With LAK, we obtain for an O vacancy in a stack of monoclinic HfO2(010) between Mo(110) electrodes with 5.6 more O per nm² (1.7 Å from the electrode's outer plane at interface 2, at a site bonded to 2 Hf + 2 Mo, 9.4×10¹³ per cm²) (remark: one site in one model; not checked against measurements) a ΔEf at the gate-electrode Fermi level, O2 molecules as reference of 4.38 eV, an E_scav(O), this site → interstitial in the electrode interior (negative = exothermic) of 3.72 eV and a segregation energy of this site's O to the nearer interface (negative = segregation favored) of 0.58 eV.
With PBEsol ΔSCF on r2SCAN+rVV10 geometries, we obtain for a surface Hf atom (bonded to 6 O, and to O of the adsorbate; 3.3 Å below the adsorbate-free surface's top heavy atom; one of 2 alike) beside intact adsorbed hexafluoroacetylacetone (enol) on amorphous HfO2 bearing 6.7 OH groups per square nanometer (coverage = 0.84/nm2) (remark: its lab check passed, but had no case like this; one small patch, and a learned potential made the glass; at best metastable, as a reacted form is lower; a bond of the surface opens; less sure for a transition metal in a compound) a Hf 4f7/2 binding energy shift relative to the substrate peak of 0.44 eV.
Calculations on an additional In atom in porous low-k organosilicate (SiCOH) containing two CH3 groups for every three Si (q = +2, EF = Eg/2 above the VBM, average of the lowest-energy sites of all cells) with r2SCAN meta-GGA (remark: not checked against measurements; the glass is a bond-switching model) yield a solution energy relative to bulk In of 4.74 eV and an E_sol vs. isolated In atom of 2.35 eV.
With LDA on r2SCAN geometries, we obtain for the twin-like I3 (T2) stacking fault on (0001) planes in cadmium sulfide CdS (No. 186) a −eΔφ across the fault, going toward the cation face (φ = electrostatic potential) of -0.061 eV.